DFT results

2H-silver cobalt oxide (P6₃/mmc) by r2SCAN+U shifted to the HSE06 gap => photon energy hν at the 1 per micron onset of direct absorption 3.52 eV, computed E_onset − Eg 0.77 eV, photon energy hν at the 10 per micron onset of direct absorption 3.66 eV, α at 589 nm (direct transitions only) 0.00 per μm, theoretical maximum power conversion efficiency of a 0.5 μm thick solar cell from direct absorption 0.9 %